Calculated properties

## Si1 Te2(1 1 0) slab (space group I-42d, No. 122), thickness t = 15.5 Å
DFT (PBE) results
ionization potential: 5.40 eV

## Nb1 P1 S2 Sc1 (space group R3m, No. 160), nanosheet, 3-layer
PBE+D3(BJ) results
remark: doubtful
work function: 6.31 eV

## Al5 Zn2 (space group C2/m, No. 12), Ge at the Al position (GeAl) (next to 6 Al and 6 Zn), Ge doping level: 10%
DFT (PBE) results
density of states within about 0.4 eV of the Fermi level: 0.370 states/eV per atom

## Al2 La1 O6 Sc1(1 0 0) slab (space group Imm2, No. 44), thickness t = 5.3 Å
DFT (LDA) results
remark: doubtful: the cells may differ in a second way, such as a distortion that only some of them made, so their differences needn't come from the stated change
ionization potential: 5.24 eV